Crystal	Symmetry	System	Method	Remark	CBM effective mass [m_0]
monoclinic C4O2S4	P21/c, No. 14	0.5 GPa	DFT (LDA)	-	1.83
tetragonal ZrSnSi2O8	I-4, No. 82	-	DFT-r2SCAN	-	0.52
triclinic Li2Ba7Cd2P12O40	P-1, No. 2	-	MS-PBEl	-	1.13
y-Y2Si2O7	-	under biaxial strain of +2% in the (001) plane, other dimensions fixed	DFT-r2SCAN	-	0.48
monoclinic AsFCl2	Cm, No. 8	1 GPa	r2SCAN+D3(BJ)	doubtful: it relaxed to a cell whose proportions differ from the given one's by over 8%	0.96
triclinic Ta2O5	P-1, No. 2	-	rev-vdW-DF2	-	1.14
triclinic C30H12O4	P-1, No. 2	-	rVV10	doubtful	3.04
nitronium nitrate (N2O5)	-	2 GPa	rev-vdW-DF2	-	8.56
triclinic C5H4As2O3Se2	P-1, No. 2	2 GPa	DFT (LDA)	-	1.49
Cs2Rb2Au2PAs	Pm	-	DFT (LDA)	doubtful	0.43
tetragonal BaRuO4	I41/amd, No. 141	-	DFT-r2SCAN	doubtful	5.04
Ba4BiI5	Immm	-	WC	doubtful: the differences between the cells may be largely numerical noise or rounding	0.36